First-principles data

Task: estimate the r2SCAN+rVV10 result for CsAcSe2 (R-3m, rhombohedral).
Answer: mean Bader basin volume V_Bader of Cs 40.2 Å³, mean Bader basin volume V_Bader of Ac 26.4 Å³ and mean Bader basin volume V_Bader of Se 42.9 Å³

Task: estimate the r2SCAN meta-GGA result for Li3CeNp2Se6 (C2/m, monoclinic).
Answer: electron effective mass along [100] 0.36 m_0, electron effective mass perpendicular to the ab plane 0.60 m_0 and electron mass parallel to the b-axis 0.67 m_0

Task: estimate the r2SCAN meta-GGA result for La3ScS6 (Pnnm).
Answer: C44 44.9 GPa, C55 38.6 GPa and C66 34.4 GPa

Q: What does r2SCAN+U give for Np2CmO6 (C2)?
A: The first-neighbor distance r(Np–O) is 2.06 Å and the nearest-neighbour distance d(Cm–O) is 2.35 Å.

Q: What does r2SCAN+rVV10 give for PdSb3 (Im-3, cubic)?
A: The ε1 at 633 nm is -1.7 and the imaginary part of the relative permittivity at 633 nm is 27.

Task: estimate the r2SCAN meta-GGA result for Y2Ag2Au (I4/mmm, tetragonal).
Answer: ε1 at 633 nm -2.6 and imaginary part of the relative permittivity at 633 nm 15

Task: estimate the r2SCAN meta-GGA result for CaVGe3 (P63/mmc, hexagonal).
Answer: Ca 3d PDOS at EF (states/eV/Ca atom) 0.10, V 3d PDOS at EF (states/eV/V atom) 1.16, Ge 4s PDOS at EF (states/eV/Ge atom) 0.020 and Ge 4p PDOS at EF (states/eV/Ge atom) 0.16

Q: What does r2SCAN meta-GGA give for Ca4Ag3Zn (Pmm2, orthorhombic)?
A: The shear modulus of elasticity is 16.5 GPa, the elastic modulus is 43.2 GPa, the Poisson coefficient is 0.31, the theoretical density is 4.28 g/cm³, the incompressibility K is 36.6 GPa and the universal anisotropy index A^U is 0.71.

Task: estimate the r2SCAN meta-GGA result for CaCu4Zn4 (I4/m).
Answer: nearest-neighbour spacing d(Cu–Cu) 2.35 Å, first-neighbor distance r(Cu–Zn) 2.42 Å and first-neighbor distance r(Ca–Zn) 3.28 Å

Task: estimate the r2SCAN meta-GGA result for YPtP (P-6m2, hexagonal).
Answer: ⟨q_Bader⟩(Y) 1.87 e, ⟨q_Bader⟩(Pt) -1.17 e and ⟨q_Bader⟩(P) -0.71 e

Task: estimate the r2SCAN meta-GGA result for Sr2ZnInO5 (Cmc21, orthorhombic).
Answer: energy above the convex hull 97 meV/atom, E_coh 4.56 eV/atom and theoretical density 5.92 g/cm³

Q: What does r2SCAN meta-GGA give for Na6(PF6)F6 (P-1, triclinic)?
A: The energy above the convex hull is 62 meV/atom, the E_coh is 3.81 eV/atom and the theoretical density is 2.55 g/cm³.

Q: What does r2SCAN+rVV10 give for GaTeBr (Cmc21)?
A: The CBM effective mass is 0.46 m_0.

Q: What does r2SCAN meta-GGA give for MoSb2S (C2/m, monoclinic)?
A: The C_abs/V of a small sphere in water (400–700 nm) is 9.0 μm²/μm³ and the C_abs/V of a small sphere in water (700–1350 nm) is 3.1 μm²/μm³.

Task: estimate the HSE06 hybrid DFT result for CoC2O4·2H2O (C2/c).
Answer: highest Co on-site moment magnitude within atom-centered spheres 2.65 Bohr magnetons

Q: What does r2SCAN+rVV10 give for RbZnSbTe3 (Cmcm, orthorhombic)?
A: The EFG Vzz (Rb) is 1.20 ×10²¹ V/m², the asymmetry parameter of the electric field gradient at Rb is 0.07, the absolute value of eQV_zz/h at the rubidium nucleus is 3.88 MHz, the Rb NQR frequency ν_NQR (highest line) is 1.94 MHz, the EFG Vzz (Zn) is -2.39 ×10²¹ V/m² and the asymmetry parameter of the electric field gradient at Zn is 0.43.

Task: estimate the HSE06 hybrid DFT result for Na3PbF6 (R3, rhombohedral).
Answer: theoretical minimum direct band gap 1.57 eV and theoretical SOC-corrected band gap 1.28 eV

Q: What does r2SCAN meta-GGA give for ScZr3Zn4 (P4/mmm, tetragonal) (remark: metallic, and in good metals electrons carry most of the heat)?
A: The B/G ratio is 2.22, the longitudinal elastic wave velocity (vl) is 5.06 km s⁻¹, the transverse speed of sound is 2.69 km s⁻¹, the Debye velocity is 3.00 km s⁻¹, the TD is 339 K and the minimum lattice thermal conductivity is 0.83 W/(m K).

Task: estimate the r2SCAN meta-GGA result for Ca2NiPd2 (Immm).
Answer: reflectance at a wavelength of 450 nm 53 %, reflectance at a wavelength of 550 nm 51 %, reflectance at a wavelength of 633 nm 53 % and reflectance at a wavelength of 650 nm 53 %

Task: estimate the r2SCAN meta-GGA result for Nb12PtIn3 (Pmmm, orthorhombic).
Answer: color coordinate L* 83, colour parameter a* 1, b* value 4 and chroma in the CIE L*a*b* colour space 4

Task: estimate the r2SCAN+rVV10 result for K2PaNpTe4 (P2/m).
Answer: Fermi-level DOS including spin-orbit effects 0.34 per eV per atom

Task: estimate the r2SCAN meta-GGA result for Ca4Au10In3 (Cmce).
Answer: theoretical E_gap 0.0 eV

Task: estimate the r2SCAN meta-GGA result for Mo3N2 (R-3m, rhombohedral).
Answer: ε1 at 633 nm 6.1 and imaginary part of the relative permittivity at 633 nm 17

Task: estimate the r2SCAN meta-GGA result for PdPt2 (I4/mmm, tetragonal).
Answer: Pd 4d PDOS at EF (states/eV/Pd atom) 1.45 and Pt 5d PDOS at EF (states/eV/Pt atom) 1.50